Simulation summary

formula; case; functional; remark; initial-state O 1s core-level binding energy shift relative to the O average in the defect-free film [eV]; initial-state ΔBE(O 1s) vs. the same atom without the defect [eV]
amorphous InGaZnO4 (cooled at 270 K/ps); "O atom (bonded to 1 In and 2 Ga; 2.74 Å from the defect) at interstitial H (charge -1; as H on metal; nearest metals Ga at 1.6 Å, Ga at 2.3 Å, In at 2.5 Å, Ga at 3.0 Å and Ga at 3.2 Å)"; r²SCAN; "not checked against measurements; a learned potential made the glass; usually not the lowest form at this charge; without the cell's charged background, about 0.2 eV higher per unit of positive charge; with the core hole its sign may differ"; 0.41; -0.51